Computed values

Within PBE, CoNi₂Si₆ (cobalt nickel silicide) (space group P3̄m1) (-4.5% (0001) biaxial strain, out-of-plane dimension fixed) is found to have a density of states within about 0.2 eV of the Fermi level of 0.130 states/eV per atom, an energy relative to the unstrained cell of 72.92 meV/atom and a mean in-plane stress, positive in tension of -22.71 GPa. TiVCo₂ intermetallic (space group Pmm2) was studied in r2SCAN, where its density of states within about 0.2 eV of the Fermi level equals 1.148 states/eV per atom and its mean Fermi velocity equals 2.373 10⁵ m/s. Within revPBE, CsCl-type nickel monoaluminide (+1.5% (001) biaxial strain, out-of-plane dimension fixed) is found to have a density of states within about 0.2 eV of the Fermi level of 0.449 states/eV per atom, a mean Fermi velocity of 7.002 10⁵ m/s, an energy relative to the unstrained cell of 5.215 meV/atom and a mean in-plane stress, positive in tension of 4.523 GPa. zinc-blende gallium bismuthide was studied in PBEsol, where its density of states within about 0.2 eV of the Fermi level equals 0.130 states/eV per atom. Ta₂NbRu₃ intermetallic (space group P4/mmm) (biaxially strained by -1% in the (001) plane) was studied in PBE, where its density of states within about 0.2 eV of the Fermi level equals 0.794 states/eV per atom, its energy relative to the unstrained cell equals 3.695 meV/atom and its mean in-plane stress, positive in tension equals -3.431 GPa. Within MS2, AgIn intermetallic (space group P4/mmm) (+3% (110) biaxial strain, out-of-plane dimension fixed) is found to have a density of states within about 0.2 eV of the Fermi level of 0.346 states/eV per atom and a mean Fermi velocity of 12.12 10⁵ m/s. Tl₃Mg intermetallic (space group P6₃/mmc) was studied in PBEsol (remark: doubtful), where its density of states within about 0.2 eV of the Fermi level equals 0.460 states/eV per atom. Within PBEsol, ZrTaN2 (space group P-3m1) is found to have a density of states within about 0.2 eV of the Fermi level of 0.424 states/eV per atom and a mean Fermi velocity of 4.938 10⁵ m/s.